Calculated properties

Mo$_5$N$_6$Nb (C2/m), +3% uniaxial strain along [001] / r2SCAN / maximum distance from Mo to its first-shell neighbors: 2.301 Å / mean transverse strain ε$_{trans}$: -0.658 %
CaMn2Pb2 (I4/mmm), spins alternating (100) planes / r2SCAN+rVV10 / net magnetic moment μ: 0.00 μB per atom
AuSn$_3$ (P4/mmm) / PBE / volume per atom: 27.4 Å³ per atom
Al$_3$AsNP (P3m1), -1.2% uniaxial strain along [0001] / PBEsol / volume per atom: 17.4 Å³ per atom